{"compound": "cubic Ag13OsO6", "space_group": "Fm-3c, cubic", "method": "r2SCAN", "magnetic moment [μB per atom]": 0.03}
{"compound": "SrLaCu2O6", "space_group": "Fm-3m", "method": "r2SCAN, from the Fermi surface", "mean plasma frequency [eV]": 4.60}
{"compound": "BaIrSb", "space_group": "P213", "method": "PBEsol with the coupling to phonons", "Sommerfeld coefficient γ [mJ/(mol K²)]": 2.06}
{"compound": "cubic Ti2NbAl", "space_group": "Fm-3m, cubic", "method": "r2SCAN", "formation energy [eV per atom]": -0.25}